First-principles data

When an O atom (bonded to 2 Ga and 1 Zn at 1.80 to 2.00 Å) in InGaZnO4 in the amorphous state (non-defective cell, melt-quench realization 4) is calculated with r²SCAN with semicore states (remark: such values missed their lab check; a learned potential made the glass), the nuclear quadrupole coupling constant C_Q of ¹⁷O is 5.77 MHz.